Computed values

[PW91] (100)-oriented C54-titanium disilicide surface, 6.0 Å thick film (remark: doubtful: it includes the strain energy of another functional's geometry): surface energy = 2.0 J/m^2
[SevenNet-0 (machine-learned potential)] (010)-oriented orthorhombic aluminum tantalate surface [Pbcn, #60], 5.6 Å thick film: surface energy = 0.7 J/m^2
[DFT (PBEsol)] (001)-oriented NaCl-type tin arsenide surface, 11.4 Å thick film: surface energy = 0.4 J/m^2
[r2SCAN+rVV10] (001)-oriented orthorhombic W₂MoSi₆ surface [C222, #21], 19.8 Å thick film: surface energy = 2.4 J/m^2
[RPBE] (112̄0)-oriented rhombohedral Mg₂AsCl surface [R3m, #160], 8.7 Å thick film (remark: doubtful: it includes the strain energy of another functional's geometry): surface energy = 0.3 J/m^2
[SCAN] (100)-oriented monoclinic CaMgH₄ surface [P2₁/m, #11], 5.8 Å thick film (remark: doubtful: it includes the strain energy of another functional's geometry): surface energy = 0.8 J/m^2
[DFT (PBE)] (112̄0)-oriented rhombohedral InGaAsSb surface [R3m, #160], 4.4 Å thick film: surface energy = 0.3 J/m^2
[DFT (PBE)] (112̄0)-oriented trigonal InBNP surface [P3m1, #156], 6.8 Å thick film: surface energy = 0.6 J/m^2
[DFT (PBE)] SrBr2 [Pnma], (100) surface, 11.5 Å film: surface energy = 0.1 J/m^2
[DFT (PBEsol)] (112̄0)-oriented rhombohedral MgZrN₂ surface [R3̄m, #166], 9.7 Å thick film (remark: doubtful: it includes the strain energy of another functional's geometry): surface energy = 2.7 J/m^2
[DFT-LDA] (010)-oriented monoclinic In₂AlP₃ surface [Cc, #9], 6.1 Å thick film (remark: doubtful: it includes the strain energy of another functional's geometry): surface energy = 1.0 J/m^2
[DFT (PBE)] (112̄0)-oriented trigonal ordered Sc₀.₅Ga₀.₅N surface [P3m1, #156], 10.2 Å thick film: surface energy = 1.3 J/m^2